the aqueous cleavage of the B-N bond of B(NH2)(OH)-NHB(NH2)2 (a cluster model of boron nitride) by acid hydrolysis with H3O⁺ (3 added explicit waters, c(etchant) = 1 mol/L, along the associative path) was studied in ωB97M-V/C-PCM//B3LYP-D4 (remark: this method missed its lab check; probably overstates the barrier, as another protonated group would leave first), where its Gibbs energy barrier at 25 °C (largest rise from the reactants or any minimum reached first) equals 54.3 kJ/mol and its log10 of the Eyring rate per bond in s⁻¹ (25 °C, 1 mol/L of etchant) equals 3.3. Within ωB97M-V/SMD//B3LYP-D4, the aqueous cleavage of the Si-Si bond of Si(OSiH3)2(SiH3)-SiH3 (a cluster model of silicon under its native oxide) by HF (3 further explicit waters, etchant at 1 mol/L, associative path) (remark: this method missed its lab check) is found to have a Gibbs energy barrier at 25 °C (largest rise from the reactants or any minimum reached first) of 76.1 kJ/mol, a log10 of the Eyring rate per bond in s⁻¹ (25 °C, 1 mol/L of etchant) of -0.5 and a log10 of the second-order Eyring rate constant per bond in L mol⁻¹ s⁻¹ (25 °C, dilute limit) of -0.5. the aqueous cleavage of the Si-C bond of Si(OH)3-CH2SiH3 (a cluster model of SiC or SiCO) by HF (2 further explicit waters, etchant at 1 mol/L, dissociative path) was studied in LC-ωPBE-D3(BJ)/SMD//B3LYP-D4 (remark: this method missed its lab check), where its Gibbs energy barrier at 25 °C (largest rise from the reactants or any minimum reached first) equals 160.7 kJ/mol and its log10 of the Eyring rate per bond in s⁻¹ (25 °C, 1 mol/L of etchant) equals -15.4. the oxidation of the Ge–Ge bond in the germanium cluster model GeH(OH)2–GeH3 by HO2⁻ in aqueous solution (microsolvated by 3 additional H2O, c(etchant) = 1 mol/L, oxidation in multiple steps) was studied in ωB97M-V/C-PCM//B3LYP-D4 (remark: this method missed its lab check; probably too high, as this functional overestimates saddles with a long O-O bond; ωB97M-V's barriers for Ge and SiGe are far above those from measured etch rates), where its Gibbs energy barrier at 25 °C (largest rise from the reactants or any minimum reached first) equals 67.9 kJ/mol and its log10 of the Eyring rate per bond in s⁻¹ (25 °C, 1 mol/L of etchant) equals 0.9. the aqueous cleavage of the Si-N bond of Si(NHSiH3)2(OH)-NHSiH3 (a cluster model of silicon nitride) by HF2⁻ (3 further explicit waters, etchant at 1 mol/L, an alternative to the lowest path found, associative path) was studied in DLPNO-CCSD(T)/CBS//B3LYP-D4 plus ωB97M-V/SMD solvation (remark: this method missed its lab check; ωB97M-V's Si-N barriers are far below those from measured etch rates), where its Gibbs energy barrier at 25 °C (largest rise from the reactants or any minimum reached first) equals 73.1 kJ/mol. the Si–H cleavage reaction of SiH3-H with HF2⁻ in water (3 added explicit waters, c(etchant) = 1 mol/L, along the associative path) was studied in DLPNO-CCSD(T)/CBS//B3LYP-D4 plus ωB97M-V/SMD solvation (remark: this method missed its lab check), where its Gibbs energy barrier at 25 °C (largest rise from the reactants or any minimum reached first) equals 76.8 kJ/mol and its log10 of the Eyring rate per bond in s⁻¹ (25 °C, 1 mol/L of etchant) equals -0.7. Within DLPNO-CCSD(T)/CBS//B3LYP-D4 plus ωB97M-V/SMD solvation, the aqueous cleavage of the Si-N bond of Si(NH2)2-NH in the ring Si(NH2)2NH(SiH2NH) (a cluster model of silicon nitride) by water (microsolvated by 3 additional waters, in pure water, associative channel) (remark: this method missed its lab check; ωB97M-V's Si-N barriers are far below those from measured etch rates) is found to have a Gibbs energy barrier at 25 °C (largest rise from the reactants or any minimum reached first) of 83.3 kJ/mol and a log10 of the Eyring rate per bond in s⁻¹ (25 °C, in pure water) of -1.8. Within PBE0-D3(BJ)/SMD//B3LYP-D4, the aqueous cleavage of the Si-O bond of Si(OPO(OH)2)(OSiH3)2-OSiH3 (a cluster model of SiO2) by water (helped by H3PO4) (3 additional explicit H₂O, etchant at 1 mol L⁻¹, alternative pathway (associative) rather than the lowest found) (remark: this method missed its lab check) is found to have a Gibbs energy barrier at 25 °C (largest rise from the reactants or any minimum reached first) of 55.2 kJ/mol.